{"compound": "NdCrGe3", "space_group": "P63/mmc", "method": "PBE", "remark": "4f levels left out", "theoretical band gap [eV]": 0.00}
{"compound": "CoKS₂", "space_group": "I4̄2d", "method": "r²SCAN", "theoretical band gap [eV]": 0.00}
{"compound": "lithium metahafnate (Li₂HfO₃)", "space_group": "C2/c", "method": "HSE06", "theoretical band gap [eV]": 6.06}
{"compound": "BiO₆ScSr₂", "space_group": "Fm3̄m", "method": "DD-r2SCANH with spin-orbit coupling", "theoretical band gap [eV]": 5.03}
{"compound": "GaLiPtZr", "space_group": "F4̄3m", "system": "start: r²SCAN", "method": "GW (G0W0 from r2SCAN)", "theoretical band gap [eV]": 1.69}
{"compound": "Ti4Al2CN", "space_group": "P-3m1", "method": "r²SCAN", "theoretical band gap [eV]": 0.00}
{"compound": "Se₅SnTl₂", "space_group": "I4/mcm", "method": "r²SCAN", "theoretical band gap [eV]": 0.60}
{"compound": "Pb2MgF6", "space_group": "I4/mmm", "method": "DD-r2SCANH with spin-orbit coupling", "theoretical band gap [eV]": 7.35}
{"compound": "AlPO4", "space_group": "P-3", "method": "HSE06", "theoretical band gap [eV]": 7.58, "observed": "AlPO4 (phase not stated): optical gap 8.1 eV"}
{"compound": "PbFCl-type strontium fluoride iodide", "method": "PBE0", "theoretical band gap [eV]": 6.14}
{"compound": "hR24-tungsten triboride", "method": "PBE", "theoretical band gap [eV]": 0.00}
{"compound": "O₄ScW", "space_group": "Pmc2₁", "method": "r2SCAN+U", "theoretical band gap [eV]": 1.70}
{"compound": "Ra2AcTaO6", "space_group": "I4/m", "method": "HSE06", "theoretical band gap [eV]": 4.99}
{"compound": "AuCs₂CuSe₆", "space_group": "C2", "method": "r²SCAN", "theoretical band gap [eV]": 1.01}
{"compound": "AlV₃", "space_group": "Pm3̄m", "method": "r²SCAN", "theoretical band gap [eV]": 0.00, "observed": "AlV3 (phase not stated): band gap 0 eV (a metal, no gap)"}
{"compound": "Ca2BeWO6", "space_group": "I4/m", "method": "HSE06", "theoretical band gap [eV]": 4.41}
{"compound": "triclinic dimagnesium diborate", "method": "PBE0", "theoretical band gap [eV]": 7.89}
{"compound": "lithium tetrathioantimonate (Li₃SbS₄)", "space_group": "Pmn2₁", "method": "DD-r2SCANH with spin-orbit coupling", "theoretical band gap [eV]": 4.29}
{"compound": "K2SnAs2", "space_group": "Ibam", "method": "HSE06", "theoretical band gap [eV]": 1.72}
{"compound": "Sc5Pb3C", "space_group": "P63/mcm", "method": "PBE", "theoretical band gap [eV]": 0.00}
{"compound": "AlB2-type scandium diboride", "method": "r²SCAN", "theoretical band gap [eV]": 0.00, "observed": "band gap 0 eV (a metal, no gap)"}
{"compound": "beryllium molybdate (BeMoO₄)", "space_group": "I4̄", "method": "HSE06", "theoretical band gap [eV]": 5.55}
{"compound": "CeIrLiSi₂", "space_group": "P4/nmm", "method": "r²SCAN", "theoretical band gap [eV]": 0.00}
{"compound": "PScZr", "space_group": "P3̄m1", "method": "r²SCAN", "theoretical band gap [eV]": 0.00}
{"compound": "C₆Cs₂MoN₆Zr", "space_group": "Fm3̄m", "method": "r²SCAN", "theoretical band gap [eV]": 0.99}
{"compound": "ordered Na₀.₅Li₀.₅BeN", "space_group": "I4/mcm", "method": "HSE06", "theoretical band gap [eV]": 3.43}
{"compound": "Cl₆Cs₃V", "space_group": "P2₁/c", "method": "PBE", "theoretical band gap [eV]": 0.30}
{"compound": "ZnPtS2", "space_group": "P42/mmc", "method": "HSEsol", "theoretical band gap [eV]": 1.67}
{"compound": "Cl₃RbV", "space_group": "P6₃/mmc", "method": "r²SCAN", "theoretical band gap [eV]": 2.61}
{"compound": "Ba₂F₃I₃Pb", "space_group": "P4/nmm", "method": "HSE06", "theoretical band gap [eV]": 2.94}
{"compound": "AgHgO₂", "space_group": "P2₁/c", "method": "r²SCAN", "theoretical band gap [eV]": 0.00}
{"compound": "BaPd₃Si₂", "space_group": "P6/mmm", "method": "r²SCAN", "theoretical band gap [eV]": 0.00}